Calculated properties

With r²SCAN+rVV10, we obtain for Rb22Zn5As10O (space group P-1) a volume of 38.8 Å³/atom.